Computed values

* Hf3 Mg1 N6 Zr2 in #12: r2SCAN meta-GGA V/N 11.6 Å³/atom